Computed values

Y3PtGa3Si2 (space group P-62m); r²SCAN; permittivity at 633 nm (ε1) 8.8; permittivity at 633 nm (ε2) 24
MgTiCu2 intermetallic (space group Fm-3m); r²SCAN; permittivity at 633 nm (ε1) -3.1; permittivity at 633 nm (ε2) 14
Ca2YSe3 (space group P-3m1); r2SCAN+rVV10; permittivity at 633 nm (ε1) 0.98; permittivity at 633 nm (ε2) 0.93
Pd2InSn intermetallic (space group Pmmn); r²SCAN; permittivity at 633 nm (ε1) -9.0; permittivity at 633 nm (ε2) 6.1
Sc2MgPd9 (space group P4/mmm); r²SCAN; permittivity at 633 nm (ε1) 16; permittivity at 633 nm (ε2) 19
Ti5Ir4Cu intermetallic (space group P4/mmm); r²SCAN; permittivity at 633 nm (ε1) 5.6; permittivity at 633 nm (ε2) 12
TiTaSnC (space group P-6m2); r²SCAN; permittivity at 633 nm (ε1) 1.1; permittivity at 633 nm (ε2) 15
SrPdSbO6 (space group P312); r²SCAN; permittivity at 633 nm (ε1) 4.5; permittivity at 633 nm (ε2) 0.40
AuGa intermetallic (space group Cmcm); r²SCAN; permittivity at 633 nm (ε1) -5.9; permittivity at 633 nm (ε2) 23
calcium yttrium magnesium sulfide (Ca3Y3MgS8) (space group R-3m); r²SCAN; permittivity at 633 nm (ε1) 3.6; permittivity at 633 nm (ε2) 0.32
Y4Te2SeS (space group P2/m); r2SCAN+rVV10; permittivity at 633 nm (ε1) -2.2; permittivity at 633 nm (ε2) 11
SrPdAgGe2 (space group I-4m2); r²SCAN; permittivity at 633 nm (ε1) -3.0; permittivity at 633 nm (ε2) 9.3
Pt3CuZn intermetallic (space group C2/c); r²SCAN; permittivity at 633 nm (ε1) -7.2; permittivity at 633 nm (ε2) 22
strontium gold germanide (SrAu2Ge2) (space group P4/nmm); r²SCAN; permittivity at 633 nm (ε1) -5.6; permittivity at 633 nm (ε2) 11
Ca2In2Ga (space group C2/m); r²SCAN; permittivity at 633 nm (ε1) 1.9; permittivity at 633 nm (ε2) 26
PdAu2Sn4 intermetallic (space group C2/m); r²SCAN; permittivity at 633 nm (ε1) -16; permittivity at 633 nm (ε2) 28
Y3RhPt2Zn3 intermetallic (space group P-62m); r²SCAN; permittivity at 633 nm (ε1) -7.9; permittivity at 633 nm (ε2) 13
YRhPtSi2 (space group P4/nmm); r²SCAN; permittivity at 633 nm (ε1) -0.32; permittivity at 633 nm (ε2) 14
Ni3Au2Sn2 (space group R-3m); r²SCAN; permittivity at 633 nm (ε1) -3.2; permittivity at 633 nm (ε2) 12
Zr4NiGa intermetallic (space group I422); r²SCAN; permittivity at 633 nm (ε1) -5.3; permittivity at 633 nm (ε2) 17
TaNb3Mo4 intermetallic (space group Pmmm); r²SCAN; permittivity at 633 nm (ε1) -3.6; permittivity at 633 nm (ε2) 19
niobium vanadium sulfide (NbV2S) (space group Cmcm); r²SCAN; permittivity at 633 nm (ε1) 0.05; permittivity at 633 nm (ε2) 26
La2YRh4Sn3 intermetallic (space group P-4m2); r²SCAN; permittivity at 633 nm (ε1) 5.9; permittivity at 633 nm (ε2) 17
Ca4Au3Si (space group Pmm2); r²SCAN; permittivity at 633 nm (ε1) -2.0; permittivity at 633 nm (ε2) 12